{"compound": "uncovered (111) face of rhodium", "system": "C atom (bonded to H, 2 C and Hf; one of 5 alike) of intact adsorbed HfCp(NMe2)3, coverage 1.01 per nm²", "method": "r2SCAN ΔSCF on r2SCAN+rVV10 geometries", "remark": "its lab check passed, but had no case like this; the hole is probably overscreened in this small cell; a charge-transfer final state, so the main line may lie higher", "core-level C 1s binding energy (from the Fermi level, calibrated to one measured line) [eV]": 285.15}
{"compound": "bare Ir(111)", "system": "C atom (bonded to 2 H, O and C) of intact adsorbed EtOH, coverage 0.98 per nm²", "method": "r2SCAN ΔSCF on r2SCAN+rVV10 geometries", "core-level C 1s binding energy (from the Fermi level, calibrated to one measured line) [eV]": 286.02}
{"compound": "gaseous tetrakis(ethylmethylamido)titanium (Ti(NEtMe)4)", "system": "C atom (bonded to 3 H and N; one of 4 alike), isolated molecule", "method": "HSE06 ΔSCF on r2SCAN+rVV10 geometries", "core-level C 1s binding energy (from the vacuum level, calibrated to one measured line) [eV]": 290.66, "core-level C 1s binding-energy shift (relative to C bonded to 4 H in gaseous CH4) [eV]": -0.19}
{"compound": "monoclinic HfO2 (-111) surface after fluorination (18.3 × 10¹⁴ F atoms/cm²)", "system": "C atom (bonded to H, O and 2 C) of intact adsorbed iPrOH, coverage 0.76 per nm²", "method": "HSE06 ΔSCF on r2SCAN+rVV10 geometries", "remark": "its lab check passed, but had no case like this; the surface is metastable, as it has a lower form; a bond of the surface opens", "core-level C 1s binding energy (from the vacuum level of the adsorbate-free surface, calibrated to one measured line) [eV]": 292.98}
{"compound": "gaseous (2,4-dimethylpentadienyl)(ethylcyclopentadienyl)ruthenium (Ru(EtCp)(dmpd))", "system": "C atom (bonded to H, 2 C and Ru; C-C 1.43 Å, C-Ru 2.22 Å; one of 2 alike), isolated molecule", "method": "PBEsol ΔSCF on r2SCAN+rVV10 geometries", "remark": "its lab check passed, but lacked some of these elements", "core-level C 1s binding energy (from the vacuum level, calibrated to one measured line) [eV]": 289.91, "core-level C 1s binding-energy shift (relative to C bonded to 4 H in gaseous CH4) [eV]": -0.93}
{"compound": "bare Mo(110)", "system": "C atom (bonded to H, O and C, and to Mo of the surface) of intact adsorbed benzaldehyde, coverage 0.89 per nm²", "method": "PBEsol ΔSCF on r2SCAN+rVV10 geometries", "remark": "its lab check passed, but had no case like this", "core-level C 1s binding energy (from the Fermi level, calibrated to one measured line) [eV]": 285.81}
{"compound": "Ru(0001)-(2×2) with 0.25 ML of O in hcp sites", "system": "C atom (in C4H12N2Si; bonded to 3 H and N; C-N 1.48 Å; one of 2 alike) of reacted SiH2(NMe2)2 (split into C4H12N2Si (on O and Ru) and 2 × H (on Ru)), coverage 0.99 per nm²", "method": "RPBE ΔSCF on r2SCAN+rVV10 geometries", "remark": "its lab check passed, but had no case like this; other products may be lower", "core-level C 1s binding energy (from the Fermi level, calibrated to one measured line) [eV]": 285.15}
{"compound": "silicon (100) surface in the 2×1 reconstruction with one hydrogen atom bonded to each dimer atom", "system": "C atom (in C5H5Co; bonded to H, 2 C and Co; one of 5 alike) of the adsorbed product of the step Si-H* + CoCp2 → Si-Co(C5H5)* + CpH, coverage 0.85 per nm²", "method": "r2SCAN ΔSCF on r2SCAN+rVV10 geometries", "remark": "its lab check passed, but had no case like this; the product may have lower forms; less sure, as electrons probably drifted into a level that the hole pulls down", "core-level C 1s binding energy (from the vacuum level of the adsorbate-free surface, calibrated to one measured line) [eV]": 289.40}
{"compound": "(0001)-oriented α-Al2O3 with its surface hydroxylated to 15.3 bridging OH per nm²", "system": "C atom (in C8H10O2Ru; bonded to 3 H and C; one of 2 alike) of the adsorbed product of the step Ru(dmbd)(CO)3 → Ru(dmbd)(CO)2* + CO (dmbd = 2,3-dimethylbutadiene), coverage 0.73 per nm²", "method": "HSE06 ΔSCF on r2SCAN+rVV10 geometries", "remark": "its lab check passed, but had no case like this; the product may have lower forms", "core-level C 1s binding energy (from the vacuum level of the adsorbate-free surface, calibrated to one measured line) [eV]": 289.85}
{"compound": "amorphous SiO2 with 4.1 OH per nm²", "system": "C atom (in a molecule with no bond to the surface; bonded to 2 H, C and P) of intact adsorbed BuPO3H2, coverage 0.69 per nm²", "method": "r2SCAN ΔSCF on r2SCAN+rVV10 geometries", "remark": "its lab check passed, but had no case like this; one small patch, and a learned potential made the glass; the surface is metastable, as it has a lower form", "core-level C 1s binding energy (from the vacuum level of the adsorbate-free surface, calibrated to one measured line) [eV]": 290.43}
{"compound": "β-Si3N4(0001) surface with 6.0 NH2 and 6.0 NH groups per nm²", "system": "C atom (in C2H4O; bonded to H, O and C, and to N of the surface) of reacted MeCHO (turned into C2H6NO (with NH2 from the slab, on Si)), coverage 0.67 per nm²", "method": "r2SCAN ΔSCF on r2SCAN+rVV10 geometries", "remark": "its lab check passed, but had no case like this; other products may be lower", "core-level C 1s binding energy (from the vacuum level of the adsorbate-free surface, calibrated to one measured line) [eV]": 291.12}
{"compound": "uncovered (110) face of tungsten", "system": "C atom (bonded to 2 H and 2 C; one of 2 alike) of intact adsorbed 3-hexyne, coverage 0.88 per nm²", "method": "RPBE ΔSCF on r2SCAN+rVV10 geometries", "remark": "its lab check passed, but had no case like this", "core-level C 1s binding energy (from the Fermi level, calibrated to one measured line) [eV]": 284.87}
{"compound": "bare monoclinic ZrO2(-111)", "system": "C atom (in C4F4; bonded to 2 C and F) of reacted hexafluorobutadiene (split into C4F4 (on O and Zr) and 2 × F (on Zr)), coverage 0.75 per nm²", "method": "r2SCAN ΔSCF on r2SCAN+rVV10 geometries", "remark": "its lab check passed, but had no case like this; other products may be lower", "core-level C 1s binding energy (from the vacuum level of the adsorbate-free surface, calibrated to one measured line) [eV]": 292.40}
{"compound": "gaseous bis(ethylcyclopentadienyl)magnesium (Mg(EtCp)2)", "system": "C atom (bonded to H, 2 C and Mg; C-C 1.42 Å, C-Mg 2.31 Å; one of 4 alike), isolated molecule", "method": "r2SCAN ΔSCF on r2SCAN+rVV10 geometries", "remark": "its lab check passed, but lacked some of these elements", "core-level C 1s binding energy (from the vacuum level, calibrated to one measured line) [eV]": 289.72, "core-level C 1s binding-energy shift (relative to C bonded to 4 H in gaseous CH4) [eV]": -1.12, "initial-state part of the C 1s shift (relative to C bonded to 4 H in gaseous CH4) [eV]": 0.43, "final-state (screening) part of the C 1s shift (relative to C bonded to 4 H in gaseous CH4) [eV]": -1.55}
{"compound": "uncovered (111) face of copper", "system": "C atom (bonded to 3 H and Si; one of 3 alike) of intact adsorbed SiMe3Cl, coverage 1.14 per nm²", "method": "RPBE ΔSCF on r2SCAN+rVV10 geometries", "remark": "its lab check passed, but had no case like this; the hole is probably overscreened in this small cell", "core-level C 1s binding energy (from the Fermi level, calibrated to one measured line) [eV]": 284.45}
{"compound": "pristine am-InGaZnO4 surface", "system": "C atom (in CH3; bonded to 3 H, and to In of the surface) of reacted (3-dimethylaminopropyl)dimethylindium (split into C6H15InN (on O) and CH3 (on In)), coverage 0.86 per nm²", "method": "HSE06 ΔSCF on r2SCAN+rVV10 geometries", "remark": "its lab check passed, but had no case like this; one small patch, and a learned potential made the glass; other products may be lower", "core-level C 1s binding energy (from the vacuum level of the adsorbate-free surface, calibrated to one measured line) [eV]": 289.60}
{"compound": "bare NiAl(110)", "system": "C atom (bonded to 2 H, N and C) of intact adsorbed HNEtMe, coverage 1.08 per nm²", "method": "PBEsol ΔSCF on r2SCAN+rVV10 geometries", "remark": "its lab check passed, but had no case like this; the hole is probably overscreened in this small cell", "core-level C 1s binding energy (from the Fermi level, calibrated to one measured line) [eV]": 286.04}
{"compound": "TiN(111), with a full layer of O in the places of the next N, and H on one O in three", "system": "C atom (bonded to 3 H and C; one of 3 alike) of intact adsorbed GaEt3, coverage 1.08 per nm²", "method": "PBEsol ΔSCF on r2SCAN+rVV10 geometries", "remark": "its lab check passed, but had no case like this; an idealized termination; the hole is probably overscreened in this small cell", "core-level C 1s binding energy (from the Fermi level, calibrated to one measured line) [eV]": 284.97}
{"compound": "bare MgO(100)", "system": "C atom (bonded to 2 C and N) of intact adsorbed aniline, coverage 0.71 per nm²", "method": "HSE06 ΔSCF on r2SCAN+rVV10 geometries", "core-level C 1s binding energy (from the vacuum level of the adsorbate-free surface, calibrated to one measured line) [eV]": 291.10}
{"compound": "bare C54-TiSi2(001)", "system": "C atom (in C4H10Ga; bonded to 2 H, C and Ga) of reacted GaEt3 (split into C4H10Ga (on Si and Ti) and C2H5 (on Si and Ti)), coverage 0.64 per nm²", "method": "RPBE ΔSCF on r2SCAN+rVV10 geometries", "remark": "its lab check passed, but had no case like this; the thin slab distorts; the surface is metastable, as it has a lower form; other products may be lower", "core-level C 1s binding energy (from the Fermi level, calibrated to one measured line) [eV]": 284.54}
{"compound": "clean Si-Co-Si trilayer-terminated CoSi2(111)", "system": "C atom (bonded to 3 C and N; C-C 1.52 to 1.53 Å, C-N 1.55 Å) of intact adsorbed SiH2(NHtBu)2, coverage 0.91 per nm²", "method": "PBEsol ΔSCF on r2SCAN+rVV10 geometries", "remark": "its lab check passed, but had no case like this; at best metastable, as a reacted form is lower", "core-level C 1s binding energy (from the Fermi level, calibrated to one measured line) [eV]": 286.35}
{"compound": "bare, unpassivated (110) RuAl", "system": "C atom (bonded to H, 2 C and Mg; one of 4 alike) of intact adsorbed MgCp2, coverage 1.00 per nm²", "method": "r2SCAN ΔSCF on r2SCAN+rVV10 geometries", "remark": "its lab check passed, but had no case like this; partly dissociated, with a bond stretched by over 18%; at best metastable, as a reacted form is lower", "core-level C 1s binding energy (from the Fermi level, calibrated to one measured line) [eV]": 284.09}